Calculated properties

Within r2SCAN+rVV10, a surface O atom (bonded to H and Si, and to Hf of the adsorbate; level with the adsorbate-free surface's top heavy atom) beside the adsorbed product of the step O-Hf(NEt2)3* → O-Hf(NEt2)(NEtCHMe)* + HNEt2 (earlier: Hf(NEt2)4 binds at O-H and loses NEt2 as HNEt2) on α-cristobalite SiO₂(101) slab with single (Q3) silanols at a coverage of 4.9 nm⁻² (coverage 0.61 × 10¹⁴ cm⁻²) (remark: the product may have lower forms) is found to have a d_O-H of 0.97 angstrom, a d_O-Si of 1.67 angstrom and an interatomic distance of the O-Hf bond (substrate to adsorbate) of 2.27 angstrom.